First-principles data

[ωB97X-D3(BJ)] entrance-channel complex of the gas-phase W(NH2)F5 + NH3 → W(NH2)2F4 + HF protolysis, calculated as a singlet: W-F distance (bond that the reaction breaks) = 1.92 Å, W-F Mayer bond order (bond that the reaction breaks) = 0.88, H-N distance (bond that the reaction breaks) = 1.01 Å, H-N Mayer bond order (bond that the reaction breaks) = 0.96, W-N distance (bond that the reaction forms) = 2.30 Å, W-N Mayer bond order (bond that the reaction forms) = 0.49
[HSE06 ΔSCF on r2SCAN+rVV10 geometries] pristine surface of amorphous HfO2, O atom (in CH3O; bonded to C, and to Hf of the surface) of reacted MeOH (split into CH3O (on Hf) and H (on O)), adsorbed at an areal density of 0.84/nm² (remark: not checked against measurements; one small patch, and a learned potential made the glass; other products may be lower): core-level O 1s binding-energy shift (relative to O bonded to H and C in gaseous MeOH) = -3.14 eV